compound & system & functional & number of excess majority-spin electrons at a distance of 0.07 Å & number of excess majority-spin electrons at a distance of 0.1 Å & number of excess majority-spin electrons at a distance of 0.125 Å & number of excess majority-spin electrons at a distance of 0.15 Å & number of excess majority-spin electrons at a distance of 0.2 Å & number of excess majority-spin electrons at a distance of 0.25 Å \\
\hline
isolated N⁰–Ne⁰ atom pair & lowest-lying state found, unrestricted orbitals & scalar-relativistic r2SCAN & 1 & 1 & 1 & 1 & 1 & 3 \\